Calculations on tellurantimony (Sb₂Te₃) with BLYP (remark: it relaxed far from the starting structure) yield a formation energy of -0.10 eV per atom. In experiments on it, the formation enthalpy is -56.5 kJ/mol (rhombohedral, 298 K). With PBE, we obtain for orthorhombic NaB₁₅ (Imma, #74) a formation energy of -0.05 eV per atom. With SCAN, we obtain for calcite CaCO₃ a formation energy of -2.47 eV per atom. When CaCO3 (R-3c) is measured, the formation enthalpy is -1206.9 kJ/mol (calcite, 298 K). Calculations on beta-Ti3Au (Pm-3n) with optB86b-vdW yield a formation energy of -0.39 eV per atom. With B3LYP, we obtain for Cr3C2 (Pnma) a formation energy of 0.29 eV per atom. In the lab, it shows a formation enthalpy of -87.8 kJ/mol (orthorhombic, 298 K). Calculations on TlBiS2 (R-3m) with HSE06 yield a formation energy of -0.41 eV per atom. With BLYP, we obtain for CeRu2Si2 (I4/mmm) a formation energy of -0.78 eV per atom. Calculations on CsSmCdSe3 (Cmcm) with PBE yield a formation energy of -1.38 eV per atom. Calculations on rhombohedral LiCa₃OsO₆ (R3̄c, #167) with r2SCAN yield a formation energy of -2.53 eV per atom. With PBEsol, we obtain for orthorhombic PbBiO₂Cl (Cmcm, #63) a formation energy of -1.32 eV per atom. With PBE, we obtain for CsInTe2 (C2/c) a formation energy of -0.75 eV per atom. With B3LYP, we obtain for tetragonal TmAu₂ (I4/mmm, #139) a formation energy of -0.99 eV per atom.